First-principles data

K$_2$MnGeF$_6$ in R-3, No. 148, indium at the germanium position ($\mathrm{In_{Ge}}$), substitution level 1/4 | optPBE-vdW (remark: doubtful: it includes the strain energy of another functional's geometry) | substitutional energy -0.05 eV
Heusler MnCo$_2$Si in Fm-3m, No. 225, chromium at the cobalt position ($\mathrm{Cr_{Co}}$), substitution level 1/16 | PBEsol (remark: doubtful) | substitutional energy 0.39 eV
rhombohedral graphite (C) in R-3m, S substituting for C, 1 in 64 | LDA (remark: doubtful: it includes the strain energy of another functional's geometry) | substitutional energy 3.57 eV
MgSc2Ru4Al in P4/mmm, Ge substituting for Al, 1 in 4 | PET-OMAD-S (machine-learned potential) | substitutional energy -0.08 eV